DFT results

PBEsol ΔSCF on r²SCAN+rVV10 geometries predicts that a surface O atom (bonded to H and Si, and to Sn of the adsorbate; donating an H bond to O; 0.1 Å below the adsorbate-free surface's top heavy atom) beside the adsorbed product of the step Sn-O-H* + Hf(NMe2)4 → Sn-O-Hf(NMe2)3* + HNMe2 (earlier: SnCl4 binds at O-H and loses Cl as HCl, then H2O replaces the grafted group's Cl with OH, releasing HCl (three times)) on low-cristobalite SiO$_2$ (101) facet terminated by single silanols at 4.9/nm² (coverage 0.61 per nm²) (remark: its lab check passed, but had no case like this; the product may have lower forms) has a core-level O 1s binding energy (from the vacuum level of the adsorbate-free surface, calibrated to one measured line) of 539.24 eV and a core-level O 1s binding-energy shift (relative to the substrate's own line) of 1.29 eV.